First-principles data

- double perovskite Ca₂ScNbO₆, n-type conduction: r²SCAN + spin-orbit coupling S (600 K, doping 1e+18 cm⁻³) -716 μV K⁻¹, S (600 K, doping 1e+19 cm⁻³) -519 μV K⁻¹, S (600 K, doping 1e+20 cm⁻³) -330 μV K⁻¹, S (600 K, doping 1e+21 cm⁻³) -163 μV K⁻¹